Formula  Case  Functional  Result
gaseous PtBr2(CO)2⁺  doublet, cation of: dibromodicarbonylplatinum  ωB97X-D3(BJ)  Pt–Br distance (center to ligand) 2.415 angstrom; Pt–C distance (center to ligand) 1.931 angstrom; ∠Br–Pt–Br 70 degrees; smallest bromine–platinum–carbon angle 98 degrees; largest Br–Pt–C bond angle 168 degrees; ∠C–Pt–C 94 degrees
gaseous PtBr2(CO)2⁻  doublet, anion of: dibromodicarbonylplatinum  ωB97X-D3(BJ)  Pt–Br distance (center to ligand) 2.578 angstrom; Pt–C distance (center to ligand) 1.928 angstrom; ∠Br–Pt–Br 145 degrees; bond angle ∠(Br–Pt–C) 93 degrees; ∠C–Pt–C 157 degrees